First-principles data

| crystal | space group | system | method | remark | result | observed |
|---|---|---|---|---|---|---|
| BiCrMoO6 | Pna2_1 | double counting: following, bands: r2scan, kelvin: 600, wavelength: 633 | r2SCAN+DMFT at 600 K with no U on the anions | - | paramagnetic-phase gap from DMFT optics 1.5 eV; DMFT reflectance at 633 nm 28 %; DMFT absorption coefficient at 633 nm 10.8 per μm; threshold energy hν for an absorption coefficient of 5 per μm (insulator, DMFT) 1.7 eV; α_sol (200 nm insulator film, DMFT) 51 % | - |
| Fe2Pt2O7 | C2/c | double counting: following, bands: pbesol, kelvin: 600, wavelength: 633 | PBEsol+DMFT at 600 K with no U on the anions | - | paramagnetic-phase gap from DMFT optics 0.5 eV; DMFT reflectance at 633 nm 32 %; DMFT absorption coefficient at 633 nm 26.1 per μm; threshold energy hν for an absorption coefficient of 5 per μm (insulator, DMFT) 0.8 eV; DMFT-calculated solar absorptivity at a film thickness of 200 nm 90 % | - |
| CaCo2Sb2O8 | Cmc2_1 | double counting: following, bands: pbesol, kelvin: 600, wavelength: 633 | PBEsol+DMFT at 600 K with no U on the anions | - | paramagnetic-phase gap from DMFT optics 1.0 eV; DMFT reflectance at 633 nm 13 %; DMFT absorption coefficient at 633 nm 1.0 per μm; threshold energy hν for an absorption coefficient of 5 per μm (insulator, DMFT) 2.8 eV; DMFT-calculated solar absorptivity at a film thickness of 200 nm 21 % | - |
| Ca2NbMoO6 | P21/c | double counting: following, bands: r2scan, kelvin: 600, wavelength: 633 | r2SCAN+DMFT at 600 K with no U on the anions | - | paramagnetic-phase gap from DMFT optics 1.2 eV; DMFT-calculated solar absorptivity at a film thickness of 200 nm 55 % | - |
| YRuWO6 | Pna21 | double counting: following, bands: r2scan, kelvin: 600, wavelength: 633 | r2SCAN+DMFT at 600 K with no U on the anions | as a metal, which may be false | paramagnetic-phase gap from DMFT optics 0.0 eV; DMFT reflectance at 633 nm 23 %; DMFT absorption coefficient at 633 nm 6.2 per μm; ratio of DMFT to DFT optical spectral weight up to 0.5 eV 20 %; DMFT solar absorptance of a flat metal surface 79 %; DMFT-calculated visible light transmission (VLT) through a 10 nm metal layer 69 % | - |
| wolframite-type iron(III) vanadate | P2/c | double counting: following, bands: pbesol, kelvin: 600, wavelength: 633 | PBEsol+DMFT at 600 K with no U on the anions | - | paramagnetic-phase gap from DMFT optics 1.3 eV; DMFT reflectance at 633 nm 33 %; DMFT absorption coefficient at 633 nm 21.7 per μm; threshold energy hν for an absorption coefficient of 5 per μm (insulator, DMFT) 1.5 eV; DMFT-calculated solar absorptivity at a film thickness of 200 nm 62 % | FeVO4 (phase I, P-1): band gap = 2.1 eV |
| NiCoMn2O6 | R3 | double counting: following, bands: r2scan, kelvin: 600, wavelength: 633 | r2SCAN+DMFT at 600 K with no U on the anions | - | paramagnetic-phase gap from DMFT optics 1.8 eV; DMFT reflectance at 633 nm 24 %; DMFT absorption coefficient at 633 nm 5.9 per μm; threshold energy hν for an absorption coefficient of 5 per μm (insulator, DMFT) 1.9 eV; DMFT-calculated solar absorptivity at a film thickness of 200 nm 39 % | - |
| Mn3Ta6O11 | P-3m1 | double counting: following, bands: pbesol, kelvin: 600, wavelength: 633 | PBEsol+DMFT at 600 K with no U on the anions | - | paramagnetic-phase gap from DMFT optics 0.6 eV; DMFT reflectance at 633 nm 31 %; DMFT absorption coefficient at 633 nm 6.7 per μm; threshold energy hν for an absorption coefficient of 5 per μm (insulator, DMFT) 1.8 eV; α_sol (200 nm insulator film, DMFT) 60 % | - |
| PbRu2O6 | P-31m | double counting: following, bands: r2scan, kelvin: 600, wavelength: 633 | r2SCAN+DMFT at 600 K with no U on the anions | as a metal, which may be false | paramagnetic-phase gap from DMFT optics 0.0 eV; DMFT reflectance at 633 nm 28 %; DMFT absorption coefficient at 633 nm 28.3 per μm; ratio of DMFT to DFT optical spectral weight up to 0.5 eV 105 %; DMFT solar absorptance of a flat metal surface 61 %; DMFT-calculated visible light transmission (VLT) through a 10 nm metal layer 59 % | - |
| Nb2V4O9 | P3c1 | double counting: following, bands: r2scan, kelvin: 600, wavelength: 633 | r2SCAN+DMFT at 600 K with no U on the anions | - | paramagnetic-phase gap from DMFT optics 1.4 eV | - |
| MgFe2PtO6 | R3 | double counting: following, bands: pbesol, kelvin: 600, wavelength: 633 | PBEsol+DMFT at 600 K with no U on the anions | - | paramagnetic-phase gap from DMFT optics 1.7 eV; DMFT reflectance at 633 nm 22 %; DMFT absorption coefficient at 633 nm 9.4 per μm; threshold energy hν for an absorption coefficient of 5 per μm (insulator, DMFT) 1.8 eV; DMFT-calculated solar absorptivity at a film thickness of 200 nm 42 % | - |
| Fe3RhO6 | R3 | double counting: following, bands: pbesol, kelvin: 600, wavelength: 633 | PBEsol+DMFT at 600 K with no U on the anions | - | paramagnetic-phase gap from DMFT optics 1.6 eV; DMFT reflectance at 633 nm 26 %; DMFT absorption coefficient at 633 nm 17.7 per μm; threshold energy hν for an absorption coefficient of 5 per μm (insulator, DMFT) 1.6 eV; DMFT-calculated solar absorptivity at a film thickness of 200 nm 52 % | - |
| chromic oxide | Pbca | double counting: following, bands: r2scan, kelvin: 600, wavelength: 633 | r2SCAN+DMFT at 600 K with no U on the anions | - | paramagnetic-phase gap from DMFT optics 1.7 eV; DMFT reflectance at 633 nm 24 %; DMFT absorption coefficient at 633 nm 2.6 per μm; threshold energy hν for an absorption coefficient of 5 per μm (insulator, DMFT) 2.2 eV; α_sol (200 nm insulator film, DMFT) 35 % | Cr2O3 (R-3c): band gap = 3.3 eV (mostly optical) |
| NiO2 | Pnnm | double counting: following, bands: r2scan, kelvin: 600, wavelength: 633 | r2SCAN+DMFT at 600 K with no U on the anions | - | paramagnetic-phase gap from DMFT optics 2.3 eV; DMFT reflectance at 633 nm 12 %; DMFT absorption coefficient at 633 nm 0.0 per μm; threshold energy hν for an absorption coefficient of 5 per μm (insulator, DMFT) 3.0 eV; DMFT-calculated solar absorptivity at a film thickness of 200 nm 8 % | - |
| Ta2V4O9 | P-3c1 | double counting: following, bands: r2scan, kelvin: 600, wavelength: 633 | r2SCAN+DMFT at 600 K with no U on the anions | - | paramagnetic-phase gap from DMFT optics 1.9 eV; DMFT reflectance at 633 nm 19 %; DMFT absorption coefficient at 633 nm 2.7 per μm; threshold energy hν for an absorption coefficient of 5 per μm (insulator, DMFT) 2.2 eV; DMFT-calculated solar absorptivity at a film thickness of 200 nm 32 % | - |
| Cr5O12 | R-3 | double counting: following, bands: r2scan, kelvin: 600, wavelength: 633 | r2SCAN+DMFT at 600 K with no U on the anions | - | paramagnetic-phase gap from DMFT optics 1.3 eV; DMFT reflectance at 633 nm 24 %; DMFT absorption coefficient at 633 nm 15.9 per μm; threshold energy hν for an absorption coefficient of 5 per μm (insulator, DMFT) 1.5 eV; α_sol (200 nm insulator film, DMFT) 63 % | - |
| Mn2PtO6 | Pbcn | double counting: following, bands: pbesol, kelvin: 600, wavelength: 633 | PBEsol+DMFT at 600 K with no U on the anions | - | paramagnetic-phase gap from DMFT optics 1.0 eV; DMFT reflectance at 633 nm 35 %; DMFT absorption coefficient at 633 nm 22.2 per μm; threshold energy hν for an absorption coefficient of 5 per μm (insulator, DMFT) 1.3 eV; α_sol (200 nm insulator film, DMFT) 75 % | - |